Simulation summary

According to HSE06-D3//r2SCAN+rVV10, ZrCl$_{4}$ on fluorinated cubic bixbyite Y$_{2}$O$_{3}$(111) with F_br at 3.1 nm⁻² (undissociated, 0.52 molecules/nm²) (remark: not checked against measurements; partly dissociated, with a bond stretched by over 18%; at best metastable, as a reacted form is lower in r2SCAN+rVV10) has an adsorption energy, negative when adsorption is favourable of -3.48 eV.

According to HSE06 + Boltzmann transport with a constant mean free path, B1 Ni6 Si2 in P-62m (r2SCAN-relaxed structure) (remark: the same calculation in r2SCAN missed its lab check; so anisotropic that a polycrystal's value can lie far from the mean) has an ordinary R$_{H}$ (B ∥ a, B → 0, 295 K) of 2.29 ×10⁻¹⁰ m³/C, a R$_{H}$ (ordinary, B → 0, B ∥ c, T = 295 K, negative if electron-like) of -1.78 ×10⁻¹⁰ m³/C and a low-field ordinary Hall constant at 295 K, averaged over field directions (positive if hole-like) of 0.934 ×10⁻¹⁰ m³/C.

At the HISS level, P$_{O}$ in InGaZnO$_{4}$ (IGZO) in P2/m (ordered cations, at the O site with nearest neighbours 3 In + 1 Zn (d$_{avg}$ = 2.12 Å), spin moment 1 μB in the +6 charge state and 0 μB in the +5 charge state) (remark: it has rearranged away from the named sites; one charge is never the lowest (negative U); an unsure charge correction; such values missed their lab check) shows a Franck–Condon shift d$_{FC}$ in charge state +6, from the geometry of charge state +5 of 1.13 eV, a S$_{HR}$ in charge state +6, from the geometry of charge state +5 of 45, an effective mode energy in charge state +6, one-dimensional +6/+5 configuration coordinate of 21 meV, a Franck–Condon shift d$_{FC}$ in charge state +5, from the geometry of charge state +6 of 1.14 eV, a S$_{HR}$ in charge state +5, from the geometry of charge state +6 of 45 and an effective mode energy in charge state +5, one-dimensional +6/+5 configuration coordinate of 22 meV.

At the RPBE//rev-vdW-DF2 level, the reaction Ru(EtCp)(dmpd)* → Ru(CH3C(CH2)CC(CH2)CH3)(EtCp)* + H* on Ru(10-11) (dmpd: 2,4-dimethylpentadienyl) (remark: the reactant is unbound in this method, so this means little) shows an activation barrier relative to the adsorbed reactant of 0.74 eV.

According to r2SCAN ΔSCF on r2SCAN+rVV10 geometries, a Co atom (bonded to 7 C) of intact adsorbed CoCp(CO)2 on a-Al$_{2}$O$_{3}$ with OH coverage of 7.2 nm⁻² (0.90 nm⁻² coverage) (remark: its lab check passed, but had no case like this; one small patch, and a learned potential made the glass; the surface is metastable, as it has a lower form; its calibration, in a metal, may not carry over; less sure for a transition metal in a compound) has a BE(Co 2p3/2) relative to E$_{vac}$ of the surface prior to adsorption (single-line experimental calibration) of 786.62 eV.

At the r2SCAN on r2SCAN+rVV10 geometries level, an N atom (bonded to 2 C; accepting an H bond from N) of gaseous N,N'-dimethyl-2,4-pentanediimine (enamine) (Hnacnac) (isolated molecular species) shows a ground-state Bader charge of N of -1.27 e and a Bader atomic charge q(N) in the core-hole final state, hole charge counted of -1.20 e.

According to HSE06 + Boltzmann transport with a constant relaxation time, spinel CuRh$_{2}$S$_{4}$ (r2SCAN-relaxed structure) (remark: the same calculation in r2SCAN missed its lab check on Hall coefficients for a constant mean free path; the mean Hall coefficient's sign depends on the scattering that is assumed) has an ordinary R$_{H}$ at 295 K (low-field limit, negative if electron-like) of -1.85 ×10⁻¹⁰ m³/C.

At the detailed balance with unit sticking on rev-vdW-DF2 level, SiH$_{3}$CH$_{3}$ adsorbed on RhSi(011) (MnP type, b < a < c setting) with Si termination (remark: this method missed its lab check on binding energies) shows a log10 k$_{des}$ (s⁻¹) at 200 °C of 10.8, a log10 k$_{des}$ (s⁻¹) at 300 °C of 11.5 and a log10 k$_{des}$ (s⁻¹) at 400 °C of 12.1.

According to RPBE-D3//r2SCAN+rVV10, AlMe2Cl adsorbed on aminated monoclinic HfO2(001), with 3.8 bridging NH2 and 3.8 bridging OH per nm² (undissociated, 0.95 molecules/nm²) (remark: not checked against measurements; counts from the monomer, though the vapour can be largely dimers; the surface is metastable, as it has a lower form) has an adsorption energy, negative when adsorption is favourable of -1.69 eV.

At the PBE0-D3(BJ)//ωB97X-D3(BJ) level, the gas-phase dissociation TiCpCl3 → TiCl3 + Cp (remark: not checked against measurements) shows a bond cleavage energy at 0 K of 3.09 eV.

At the ωB97X-D3(BJ) level, the gas-phase reaction Hf(N(CH3)2)4 + SiH3NHSiH3 → Hf(N(SiH3)2)(N(CH3)2)3 + HN(CH3)2 (second reactant: a molecular model of an imide bridge; surface modeled: silicon nitride) shows a length of the reacting Hf–N bond in the first reactant of 2.05 Å, a MBO(Hf–N) for the reacting bond in the first reactant of 1.04, a Hf Hirshfeld charge (first reactant) of 0.70 e, a d(H–N) of the reacting bond in the second reactant of 1.01 Å and a Mayer bond order (MBO) of the reactive H–N bond in the second reactant of 0.91.

According to harmonic transition-state theory on rev-vdW-DF2, CH$_{2}$CHC(C)O* + O* → CHCHC(C)O* + OH* on Mo(321) (remark: this method missed its lab check on barriers) has a lg(k$_{f}$/s⁻¹) at 200 °C, site-normalised, unit coverages of 1.8, a lg(k$_{f}$/s⁻¹) at 300 °C, site-normalised, unit coverages of 3.7, a lg(k$_{f}$/s⁻¹) at 400 °C, site-normalised, unit coverages of 5.0 and a log10 of the reverse rate constant in s⁻¹ at 300 °C, per site at unit coverages of 4.8.

At the B2GP-PLYP-D3(BJ)//ωB97X-D3(BJ) level, the gas-phase dissociative electron attachment e⁻ + SiH2FCl → SiHFCl⁻ + H (remark: not checked against measurements) shows an E$_{th}$ (thermochemical, 0 K) of 1.94 eV.

At the rev-vdW-DF2 level, W-substitutional Ag in freestanding ML 2H-WS$_{2}$ (remark: a lower bound, as the guest's own compounds aren't counted; not checked against measurements) shows a defect formation energy in the neutral charge state, W-rich limit, bulk fcc Ag as the Ag reservoir of 6.39 eV and a defect formation energy in the neutral charge state, S-rich limit, bulk fcc Ag as the Ag reservoir of 3.90 eV.

According to LAK on r2SCAN geometries, a metal with a share of the trapped electrons at interstitial H (charge -1; with two electrons trapped on metals) in amorphous In-Zn oxide (In:Zn = 1:2) (remark: such values missed their lab check, which had only other elements; a learned potential made the glass; most sites may ionize in a larger cell; some sites include a lasting rearrangement of the glass; most sites are probably less stable than at charge +1) has a mean absolute nuclear quadrupole coupling constant C_Q of indium-115 across 9 sites where that atom is indium of 304 MHz, a minimum magnitude of the ¹¹⁵In quadrupolar coupling constant C_Q over 9 In sites of 214 MHz, a max. absolute ¹¹⁵In QCC (C_Q, 9 In sites) of 508 MHz and a spread (1 s.d.) in the absolute value of the nuclear quadrupole coupling constant C_Q of ¹¹⁵In among 9 sites where the atom is indium of 99 MHz.

At the DD-RSH-CAM level, Br on O's site in rutile GeO2 in P42/mnm (remark: a further charge may be stable; this method missed its lab check) shows a highest thermodynamically stable charge state of 1 e and a lowest stable charge state of 0.00 e.